## Mg6ZrS8 [I4/mmm, no. 139]
hybrid DFT (HSE06) results
calculated largest energy gap near the Fermi level: 3.002 eV
calculated HOMO-LUMO gap: 3.002 eV